First-principles data

At the MACE-MPA-0 (machine-learned potential) level, Rb2H4AsPO8 in C2 shows a K0 of 21 GPa. According to rVV10, CrRuTe in Cmcm (at 4 GPa) has a K0 of 85 GPa. According to DFT (PBEsol), HfS in P63/mmc has a K0 of 164 GPa. According to HSE06 hybrid DFT, HfTiNbPb in P4mm has a K0 of 125 GPa. According to PET-OMat-S+D3(BJ) (machine-learned potential), Hf4ZrS6Se4 in P3m1 has a K0 of 41 GPa. At the SevenNet-0 (machine-learned potential) level, Fe3CuPtNi7 in Pmmm shows a K0 of 166 GPa. At the r2SCAN meta-GGA level, MgCdBe2S4 in P3m1 shows a K0 of 72 GPa. At the PET-OMat-S (machine-learned potential) level, ZrVCu2Ge4 in P4mm shows a K0 of 121 GPa. At the PET-OMat-S (machine-learned potential) level, FePd2PtNi4 in Pmmm (on the lattice of FeCo2PtNi4) shows a K0 of 293 GPa. At the PET-OMat-S (machine-learned potential) level, scandium arsenide (ScAs) in P6_3/mmc shows a K0 of 82 GPa. At the SevenNet-l3i5+D3(BJ) (machine-learned potential) level, C5H8BrIN2OTe in P-1 shows a K0 of 16 GPa. According to GFN1-xTB (tight binding), Ge9C in I-4 has a K0 of 80 GPa. According to PET-OMat-S (machine-learned potential), Fe3Ni2 in P-3m1 has a K0 of 147 GPa. Experimentally, Fe0.60Ni0.40 (alloy, Fm-3m) has a bulk modulus of 129 GPa (paramagnetic-state modulus). According to PET-OMat-S (machine-learned potential), SmAlH6 in R-3m has a K0 of 72 GPa. According to MACE-MPA-0 (machine-learned potential), PbHgS2 in C2/m has a K0 of 55 GPa. At the GFN1-xTB (tight binding) level, Ga5InN6 in Pmm2 shows a K0 of 95 GPa.